Simulation summary

Task: estimate the PBEsol at r²SCAN's lattice result for the complex formed by a vanadium-on-Si substitution and a Mg-on-Si substitution in 4H-SiC (4H structure, net charge +1, Cs-symmetric geometry).
Answer: interatomic distance d_Mg–C from the defect Mg, averaged over 4 adjacent C atoms 2.113 Å